r2SCAN meta-GGA gives V₂AlC [P6₃/mmc] (MAX-phase structure, in shear on (0001) along [2-1-10], other stresses relaxed) a d(V–Al) of the most stretched bond at shear strain γ = 14% of 3.032 Å, a d(V–Al) of the most stretched bond at shear strain γ = 15.8% of 3.091 Å and a d(V–Al) of the most stretched bond at shear strain γ = 17.5% of 3.162 Å.